Simulation summary

Q: What does r2SCAN give for GaMg₄Ge₃ (space group Pmm2, No. 25)?
A: The number of electrons in occupied 4s states per Ga atom is 1.4, the DOS-weighted average of E − EF over occupied Ga 4s states is -6.73 eV, the number of electrons in occupied 4p states per Ga atom is 3.0, the DOS-weighted average of E − EF over occupied Ga 4p states is -3.35 eV, the number of electrons in occupied 4s states per Ge atom is 1.6 and the DOS-weighted average of E − EF over occupied Ge 4s states is -8.99 eV.

Q: What does r2SCAN give for Y₅Gd₁₁O₂₄ (space group C2, No. 5)?
A: The number of electrons in occupied 2p states per O atom is 4.9 and the centroid of the occupied O 2p PDOS (E_VBM = 0) is -1.51 eV.

Task: estimate the r2SCAN+rVV10 result for Ca₂SrI₆ (space group C2/m, No. 12).
Answer: number of electrons in occupied 5p states per I atom 5.7 and centroid of the occupied I 5p PDOS (E_VBM = 0) -1.27 eV

Q: What does r2SCAN give for HfCu₂Ge (space group Cmcm, No. 63)?
A: The number of electrons in occupied 3d states per Cu atom is 9.7, the DOS-weighted average of E − EF over occupied Cu 3d states is -3.86 eV, the number of electrons in occupied 5d states per Hf atom is 3.2, the DOS-weighted average of E − EF over occupied Hf 5d states is -2.96 eV, the number of electrons in occupied 4s states per Ge atom is 1.4 and the DOS-weighted average of E − EF over occupied Ge 4s states is -9.84 eV.

Task: estimate the r2SCAN result for SrNiPdAs2 (space group I-4m2).
Answer: number of electrons in occupied 4p states per As atom 3.9 and DOS-weighted average of E − EF over occupied As 4p states -3.94 eV

Task: estimate the r2SCAN+rVV10 result for GaInCs₂Br₆ (space group Fm3̄m, No. 225).
Answer: number of electrons in occupied 5p states per Cs atom 6.0, centroid of the occupied Cs 5p PDOS (E_VBM = 0) -8.09 eV, number of electrons in occupied 5s states per In atom 1.0, centroid of the occupied In 5s PDOS (E_VBM = 0) -6.73 eV, number of electrons in occupied 5p states per In atom 1.5 and number of electrons in occupied 4s states per Ga atom 1.8

Q: What does r2SCAN give for GaCoV (space group P6₃/mmc, No. 194)?
A: The number of electrons in occupied 3d states per V atom is 3.9, the DOS-weighted average of E − EF over occupied V 3d states is -2.05 eV, the number of electrons in occupied 3d states per Co atom is 7.9, the DOS-weighted average of E − EF over occupied Co 3d states is -2.01 eV, the number of electrons in occupied 4s states per Ga atom is 1.2 and the DOS-weighted average of E − EF over occupied Ga 4s states is -7.69 eV.

Q: What does r2SCAN give for ZrBiO₄ (space group Cmmm, No. 65)?
A: The number of electrons in occupied 6s states per Bi atom is 1.4, the DOS-weighted average of E − EF over occupied Bi 6s states is -8.99 eV, the number of electrons in occupied 6p states per Bi atom is 1.1, the DOS-weighted average of E − EF over occupied Bi 6p states is -5.35 eV, the number of electrons in occupied 4d states per Zr atom is 1.7 and the DOS-weighted average of E − EF over occupied Zr 4d states is -4.39 eV.

Q: What does r2SCAN give for InHo (space group Pm3̄m, No. 221)?
A: The number of electrons in occupied 5d states per Ho atom is 2.2, the DOS-weighted average of E − EF over occupied Ho 5d states is -2.16 eV, the number of electrons in occupied 5s states per In atom is 1.1, the DOS-weighted average of E − EF over occupied In 5s states is -6.01 eV, the number of electrons in occupied 5p states per In atom is 2.2 and the DOS-weighted average of E − EF over occupied In 5p states is -2.41 eV.

Q: What does r2SCAN give for Y4FeSb (space group C2/c)?
A: The number of electrons in occupied 5p states per Sb atom is 3.9 and the DOS-weighted average of E − EF over occupied Sb 5p states is -3.13 eV.

Task: estimate the r2SCAN result for PbAu₅K₃ (space group Imma, No. 74).
Answer: number of electrons in occupied 6p states per Pb atom 2.9 and DOS-weighted average of E − EF over occupied Pb 6p states -2.48 eV

Task: estimate the r2SCAN+rVV10 result for C16H15NOS (space group Cc).
Answer: number of electrons in occupied 2p states per N atom 3.4, centroid of the occupied N 2p PDOS (E_VBM = 0) -5.02 eV, number of electrons in occupied 3p states per S atom 3.8 and centroid of the occupied S 3p PDOS (E_VBM = 0) -3.21 eV